{"formula": "Fm-3m HoAs(100) on P-4m2 InGaP2(001) [zincblende (100)]", "xc": "r²SCAN+rVV10 with HSE06 band edges", "remark": "this method failed a lab check: a barrier's change between two metals on one substrate; 4f levels left out", "n-type barrier height [eV]": 1.39, "p-type barrier height [eV]": 0.391}
{"formula": "LuSi on SiGe(001)", "xc": "r²SCAN with HSE06 band edges", "n-type barrier height [eV]": 0.439, "p-type barrier height [eV]": 0.595}
{"formula": "Ti2AlC (0001) [P63/mmc]/Sb2Se3 (101) [Pnma] interface", "xc": "r²SCAN+rVV10 with HSE06 band edges", "remark": "this method failed a lab check: a barrier's change between two metals on one substrate", "n-type barrier height [eV]": 0.620, "p-type barrier height [eV]": 0.721}
{"formula": "RuAl (110)/antimonene monolayer junction", "xc": "r²SCAN+rVV10 with HSE06 band edges", "remark": "the sheet didn't stay whole; this method failed a lab check: a barrier's change between two contacts, against spectra", "n-type barrier height [eV]": 0.870, "p-type barrier height [eV]": 0.599}